rhombohedral Pb5SSe4 [R-3m]
functional: PET-OMat-S (machine-learned potential)
elastic constant C44: 36.93 GPa

GaY2N3 [P3m1]
functional: PET-OMAD-S (machine-learned potential)
elastic constant C44: 46.96 GPa
Poisson's ratio (Hill average): 0.381
longitudinal speed of sound in a polycrystal: 5.664 km/s
transverse speed of sound in a polycrystal: 2.481 km/s
elastic Debye temperature: 333.5 K